According to BEEF-vdW, a substitutional S impurity at the Sb site (site 2 of 3) in In4Ga3Sb7 [#146] (1 of 14 replaced) (remark: doubtful: it includes the strain energy of another functional's geometry) has a substitution energy of -0.53 eV.

According to MACE-MPA-0 (machine-learned potential), a substitutional Pd impurity at the Cu site in Cu2CdGeTe4 [#121] (1 of 8 replaced) has a substitution energy of 0.04 eV.

According to r2SCAN+D3(BJ)-ATM, a substitutional Cl impurity at the O site (site 2 of 3) in BaSrPtO3 [#12] (1 of 18 replaced) has a substitution energy of 1.68 eV.

According to r2SCAN, a substitutional Ag impurity at the Mg site in chalcopyrite MgSiP2 (1 of 10 replaced) has a substitution energy of 2.27 eV.

According to GAM, a substitutional Sb impurity at the Se site (next to 3 Zr) in ZrSn3S6Se2 [#156] (1 of 6 replaced) (remark: doubtful: it includes the strain energy of another functional's geometry) has a substitution energy of 2.22 eV.

At the r2SCAN level, P substituting for Se (2-fold site) in Ag2TeSe4 [Pbam] (1 in 16) (remark: doubtful: the cells may differ in a second way, such as a distortion that only some of them made, so their differences needn't come from the stated change) shows a substitution energy of -0.12 eV.

According to SOGGA, a substitutional B impurity at the S site in Zr2PdS4 [#141] (1 of 16 replaced) (remark: doubtful: it includes the strain energy of another functional's geometry) has a substitution energy of 4.39 eV.

According to HSE06, Sn substituting for Mg (4-fold site) in Ba2Mg3In4Al [C222] (1 in 9) (remark: doubtful: it includes the strain energy of another functional's geometry) has a substitution energy of -0.20 eV.

According to AM05, Bi substituting for Se (4-fold site) in CuBSe2 [C2/m] (1 in 16) (remark: doubtful: it includes the strain energy of another functional's geometry) has a substitution energy of 1.82 eV.

According to LDA, a substitutional Pb impurity at the Cu site in KCuS [#62] (1 of 8 replaced) (remark: doubtful: it includes the strain energy of another functional's geometry) has a substitution energy of 0.91 eV.

According to LDA, a substitutional I impurity at the Se site (next to 3 Zr) in ZrPtSe2Te2 [#156] (1 of 8 replaced) (remark: doubtful: it includes the strain energy of another functional's geometry) has a substitution energy of 0.14 eV.

At the AM05 level, a substitutional N impurity at the C site in YRhBC [#129] (1 of 8 replaced) (remark: doubtful: it includes the strain energy of another functional's geometry) shows a substitution energy of -3.00 eV.

At the MACE-MPA-0 (machine-learned potential) level, a substitutional Mg impurity at the Tl site in Ba2TlNbO6 [#87] (1 of 4 replaced) shows a substitution energy of -4.07 eV.

According to PBEsol, Ni substituting for Co in V6RhCo [Pm-3] (1 in 4) has a substitution energy of 0.14 eV.

According to AM05, Ge substituting for B (site 1 of 2) in InAl3B2As6 [P1] (1 in 4) (remark: doubtful: it includes the strain energy of another functional's geometry) has a substitution energy of -1.28 eV.

At the r2SCAN+rVV10 level, a substitutional Br impurity at the S site (site 6 of 7) in ordered WS1.75Te0.25 [#6] (1 of 28 replaced) shows a substitution energy of 2.03 eV.